Simulation summary

monoclinic ordered W0.5Mo0.5Se2 in Cm (pressurized to 2 GPa) was studied in r2SCAN+D3(BJ) (remark: without LO-TO splitting), where its highest phonon wavenumber at q = 0 (without LO–TO splitting) equals 346 cm-1.
Within PBEsol, monoclinic GaInMg2Li2O6 in C2 (remark: without LO-TO splitting) is found to have a highest phonon wavenumber at q = 0 (without LO–TO splitting) of 592 cm-1.
orthorhombic calcium indium oxide in Cmcm (constrained to the CaSc2O4 lattice) was studied in r²SCAN, where its calculated minimum direct energy gap equals 2.892 eV. Experiment gives unstrained CaIn2O4 (Pnma) a band gap of 3.2 eV (powder, approximate, RuO2-loaded photocatalyst).
tetragonal bismuth oxyselenide in I4/mmm was studied in r²SCAN, where its calculated minimum direct energy gap equals 1.769 eV.